Computed values

[one-shot HSE06 on r2SCAN+rVV10 orbitals and geometries] a free-standing (100) film of 6 cation layers cut from monoclinic (P21/c) HfO2, at +3% biaxial strain, bare (remark: not checked against measurements; the k-mesh can miss a band edge): mean electron affinity χ of the two faces, referenced to the bulk conduction band minimum = 3.06 eV
[r2SCAN on r2SCAN+rVV10 geometries] clean α-Al2O3(0001) surface, F atom (in CF; bonded to C) of reacted CF2 (split into CF (on Al and O) and F (on Al)), adsorbed at a surface density of 0.73 × 10¹⁴ per cm² (remark: other products may be lower): ground-state QTAIM charge of F = -0.67 e, Bader charge on core-ionised F, counting the hole's positive charge = 0.04 e, adsorbate Bader electron gain in the core-hole state (overstates charge transfer) = 0.39
[r2SCAN+rVV10//rev-vdW-DF2] reaction ScCpCl* → ScCl* + (Cp)* on Sc/Si-terminated ScSi(010) (axes c < a < b) (remark: this method puts whole depositions too far uphill; the program warned about an electronic state): ΔEr (each adsorbed species calculated separately) = 1.08 eV
[RPBE//rev-vdW-DF2] CH3C(O)2CC(CH2)O(a) → CH3C(O)O(a) + CH2C(C)O(a) on the rhodium (211) surface: activation energy from the adsorbed reactant = 0.53 eV
[r2SCAN+rVV10] amorphous Si3N4 slab terminated by F (4.3 per nm²) and NH (4.3 per nm²), aniline adsorbed, 1.16 nm² supercell (remark: one patch of a glass that a learned potential made; the slab has a lower form): adsorption-induced dipole moment per cell, positive if its positive end points away from the surface = 0.40 e Å, zero-point energy correction to the adsorption energy = 0.09 eV, harmonic adsorption entropy at 250 °C and 1 bar = -195 J/(mol K)
[PBE0-D3(BJ)//ωB97X-D3(BJ)] the gas-phase silylation Ga(CH3)3 + Si2H6 → Ga(SiH3)(CH3)2 + SiH3CH3 (remark: not checked against measurements): ΔrH(298 K) = -21.0 kJ/mol
[harmonic transition-state theory on rev-vdW-DF2] the reaction CH2CHO* → CH2CH* + O* on Mo(110) (remark: this method missed its lab check on barriers): log10 k_fwd (s⁻¹) at 200 °C = 7.8, log10 k_fwd (s⁻¹) at 300 °C = 8.7, log10 k_fwd (s⁻¹) at 400 °C = 9.4, log10(k_rev/s⁻¹) at 300 °C, per site at unit coverages = -6.5
[DFT-HSE06] substitutional silicon on the carbon site in the vicinity of the polar-face 4H-SiC/SiO2 interface, depth 3.0 Å in 4H-SiC from interface 2, C-face (000-1) 4H-SiC/SiO2, 4-fold Si-coordinated site (remark: one site in one model; this method missed its lab check): C-13 Fermi contact hyperfine constant A_iso of the most spin-polarized atom, charge state -1 = 61.1 MHz